Computed values

formula, system, method, remark, result
fcc Cu(110) with a thin melt-quenched SiC overlayer, "layer coverage 44 nm⁻², mean over 2 configurations, surface supercell area 108 Å²", r2SCAN, not checked against measurements; a learned potential made the layer, k∥-conserving fraction of electron reflection 0.15; R_inter (fraction of electrons reflected into another band) 0.00
AlAs, "sulfur substituting for arsenic, charge state +1, free-carrier scattering neglected", PBEsol (partly with r2SCAN force constants) + T-matrix and Boltzmann transport, the same calculation in r2SCAN missed its lab check on dopants that give free carriers; the defect's scattering is probably a little low, "κ_L at 300 K with 1 × 10¹⁷ defects/cm³ 70.5 W/m-K; κ_ph (T = 300 K, n_def = 1 × 10¹⁸ cm⁻³) 70.1 W/m-K; lattice thermal conductivity (LTC) with 1 × 10^19 defects/cm^3 at T = 300 K 66.3 W/m-K; lattice thermal conductivity (LTC) with 1 × 10^20 defects/cm^3 at T = 300 K 49.1 W/m-K; phonon thermal conductivity at 300 K and a defect density of 1 × 10²¹ cm⁻³ 23.2 W/m-K"
gaseous ScFCl2, name: dichlorofluoroscandium, B2GP-PLYP-D3(BJ)//ωB97X-D3(BJ), not checked against measurements, vertical IE 11.71 eV; IE_ad 10.94 eV; vertical electron affinity 1.29 eV; electron affinity E(optimized neutral) − E(optimized anion) 1.51 eV; vertical electron detachment energy of the anion 1.77 eV
"slab model of the tetragonal HfO2 (001) surface (P42/nmc, free-standing, 6 cation layers)", "planes indexed using lattice constants 3.6, 3.6, 5.2 Å, surface oxygen replaced by NH, 2 on each face of the 25 Å² cell", r2SCAN+rVV10, not checked against measurements; it may have no barrier to the lower form; only metastable, "effective CN in cation plane 1, numbered from the surface inward and averaged over both faces 5.0; effective CN in cation plane 2, numbered from the surface inward and averaged over both faces 6.3; effective CN in cation plane 3, numbered from the surface inward and averaged over both faces 6.5"
gas-phase proton-transfer reaction RuOF4 + N2H4 → RuO(NH2NH)F3 + HF, -, ωB97X-D3(BJ), -, ΔS of reaction at 1 bar and 298 K -12.3 J/(mol K); ZPE correction to ΔH_rxn -6.7 kJ mol⁻¹
Cu(100) with Co in a quarter of its top layer, -, PBEsol, the added element's arrangement is assumed, d-band centre of top-layer Co with respect to E_F -1.08 eV; d-band centre of top-layer Cu with respect to E_F -2.32 eV
amorphous In-Ga oxide (In:Ga = 1:1), "O atom (bonded to 2 In and 2 Ga at 1.92 to 2.28 Å), defect-free, quenched sample 1", r2SCAN with semicore states, such values missed their lab check; a learned potential made the glass, nuclear quadrupole coupling constant C_Q of ¹⁷O -2.63 MHz
H-terminated Ge(100)-(2×1) (one H per dimer atom), "etch step (*Ge)2(*GeH)GeH + HF(g) + HF(g) → (*Ge)2(*GeH)GeF + HF(g) + H2(g) (HF replacing H, with a second HF as the proton's relay), simulation box with 1.28 nm² in-plane area", HSE06-D3(BJ)//r2SCAN+rVV10, r2SCAN+rVV10 missed its lab check on barriers, activation energy from the adsorbed state 1.29 eV; E(TS) − E(separated reactants) 0.78 eV; energy barrier for the back reaction from the adsorbed product complex 1.56 eV
W_Si substitutional defect at the (103) symmetric [010]-tilt grain boundary in C11b WSi2, 1.00 nm² per antisite atom, RPBE, not checked against measurements, "embrittling potency per antisite atom in the Rice-Wang model, in the sign convention negative = embrittler and positive = cohesion enhancer, for the most stable site on either fracture surface -0.61 eV"
gaseous RuH(C6H6)(NH2), -, ωB97X-D3(BJ), -, dipole moment 2.84 D
CrB-type ZrAl, -, optB88-vdW//rev-vdW-DF2, not checked against measurements, Δ_fG at T = 200 °C within the harmonic approximation -0.449 eV/atom; Δ_fG at T = 300 °C within the harmonic approximation -0.444 eV/atom; Δ_fG at T = 400 °C within the harmonic approximation -0.439 eV/atom
α-cristobalite SiO2(101) with 4.9 single Si-OH groups per nm², "etch step (*NH)3SiF + HF(g) → (*NH)2SiF2 + *NH2 (HF breaking the Si-N back bond; NH in place of three of the site's O neighbours), periodic surface cell, 1.63 nm² in area", r2SCAN+rVV10, -, new silicon–fluorine bond length in the product 1.59 Å; new nitrogen–hydrogen bond length in the product 1.01 Å
H interstitial defect in amorphous In2O3, "180-atom cell, configuration 7", r2SCAN + transition-state theory, "a learned potential made the glass; the activation energy is too high, to judge by measurements", "activation energy of the defect's diffusivity at charge +1, 100 to 400 °C 1.51 eV; log10 of the pre-exponential factor of the diffusion coefficient in cm²/s, q = +1, from 100 to 400 °C -1.0"
HF adsorbed on Si-terminated Mo3Si(110), -, RPBE//rev-vdW-DF2, the same calculation in rev-vdW-DF2 missed its lab check, "adsorption energy, with more negative values meaning stronger binding -0.01 eV"
180°-twisted HfSe2 bilayer with AbC CbA stacking, "under a normal load of 2 GPa, stacking sequence read from the bottom, uppercase = anion", optB86b-vdW, not checked against measurements; sensitive to the choice of valence shells, energy (enthalpy) with respect to AbC AcB stacking 140.77 meV per unit cell; van der Waals gap (distance between facing atomic planes) 3.368 Å
In-Ga-O in the amorphous phase (In:Ga at. ratio 1:5), "O atom (bonded to 1 In and 2 Ga; 1.69 Å from the defect) at interstitial H (charge +1; as a hydroxyl; nearest metals Ga at 2.4 Å, Ga at 2.5 Å, In at 2.5 Å, Ga at 2.8 Å and Ga at 2.9 Å)", LAK on r2SCAN geometries, "such values missed their lab check; a learned potential made the glass; the sign means little, as η is near 1", nuclear quadrupole coupling constant C_Q of ¹⁷O 3.58 MHz